SrCaMg₈Ge₆ in No. 139
functional: optB86b-vdW
remark: doubtful: it includes the strain energy of another functional's geometry
mixing energy relative to SrMg₄Ge₃ and CaMg₄Ge₃ in the P4/mmm structure: 1.109 meV atom⁻¹